Calculated properties

At the r2SCAN level, Pu2BiSb (space group P4/mmm, #123) shows a DOS within ~0.4 eV of EF of 1.433 states/eV per atom, a spin polarization P close to the Fermi level of 91.25 %, a largest local spin magnetic moment μ_spin of 5.005 Bohr magnetons and a formation energy referenced to the Fm-3m phases of PuBi and PuSb of -16.32 meV per atom.
According to AM05, Hf replacing Zr (Hf_Zr) (14-fold site) in Zr3GeN (space group Cmcm, #63) (1 in 18) has a DOS within ~0.4 eV of EF of 0.475 states/eV per atom.
At the PBEsol level, Sc8As4SbPSe2 (space group C2/m, #12) shows a theoretical E_gap of 0.00 eV.
According to LDA, the (101) surface of Rb2TiCl4Br2 (space group I4/mmm) (11.7 Å film) (remark: doubtful: it includes the strain energy of another functional's geometry) has a specific surface energy of 0.11 J/m2.
At the PBEsol level, the (110) NbMo2Pt surface (space group Ama2, #40) (4.1 Å film) shows a WF of 4.42 eV.
According to HSE06, the (11-20) BaSrPdAl surface (space group R3m, #160) (8.8 Å film) has a WF of 2.74 eV.
According to r2SCAN, Ga replacing Cr (Ga_Cr) in L12-ordered CrPt3 (1 in 8) has a DOS within ~0.4 eV of EF of 1.060 states/eV per atom, a spin polarization P close to the Fermi level of 46.75 %, a total magnetization of the cell of 21.47 Bohr magnetons and a largest local spin magnetic moment μ_spin of 3.212 Bohr magnetons.
At the PET-OMat-S+D3(BJ) (machine-learned potential) level, Bi2Sb2Te3 (space group R-3m, #166) shows an E_f of -0.09 eV atom⁻¹.
According to r2SCAN, the (11-20) surface of Ti4GaSn (space group P-6m2) (6.9 Å film) has a WF of 4.37 eV.
At the HSE06 level, Hg2Zn3Se2S2Te (space group Pm, #6) (remark: doubtful: it includes the strain energy of another functional's geometry) shows a formation energy referenced to the R3m phases of Hg2Zn3Se4Te and Hg2Zn3S4Te of 4.096 meV per atom.
At the r2SCAN level, the (110) surface of Hf2NiC (space group Cmcm) (13.1 Å film) shows a specific surface energy of 2.71 J/m2.
At the LDA level, Cu2ZnSiSe4 (space group P1) (remark: doubtful: it includes the strain energy of another functional's geometry) shows an E_f of -0.27 eV atom⁻¹.
According to r2SCAN, CuRh5Al9 (space group R3, #146) has a volume of 15.2 Å3/atom.
At the r2SCAN+SOC level, Ti replacing vanadium (Ti_V) (site 1 of 2) in Ta3NbV2C6 (space group P4mm, #99) (1 in 8) (remark: doubtful: it includes the strain energy of another functional's geometry) shows a ΔE_sub of -1.37 eV.
According to LDA, Zr6ON (space group P312, #149) has a DOS within ~0.4 eV of EF of 0.757 states/eV per atom.
At the LDA level, LiTiFePt (space group F-43m, #216) shows a DOS within ~0.2 eV of EF of 0.994 states/eV per atom, a ⟨vF⟩ of 2.940 10⁵ m/s and a largest local spin magnetic moment μ_spin of 0.073 Bohr magnetons.
According to PBEsol, a 2D slab of CaBi2S4 has an electron affinity (EA) of 4.92 eV.
According to PBEsol, the (110) In2Ti2O7 surface (space group C2/m, #12) (10.4 Å film) has a theoretical smallest direct gap of 2.911 eV.
According to r2SCAN+SOC, a neutral Ga monovacancy (V_Ga) (next to 2 As, 1 P and 1 Sb) in Ga4P2AsSb (space group Pm, #6) (32-atom cell, from the pure elements) (remark: doubtful) has an energy of formation of 2.49 eV.
According to SevenNet-0 (machine-learned potential), the (11-20) MoNiCu surface (space group P-6m2, #187) (6.1 Å film) has a specific surface energy of 1.99 J/m2.
According to PET-OMat-S (machine-learned potential), SrIrPdGa2 (space group P4/nmm) has an E_f of -0.65 eV atom⁻¹.
According to EAM (force field), NiAgCu4 (space group P-3m1, #164) has a volume of 12.9 Å3/atom.
At the r2SCAN level, a neutral Si vacancy (next to 4 Ge) in Ge10Si3C3 (space group P3m1) (48-atom cell) shows a max. displacement of host atoms of 1.887 Å.
At the r2SCAN+SOC level, Pd2Sn3 (space group P6_3/mmc, #194) shows an E_f of -0.40 eV atom⁻¹.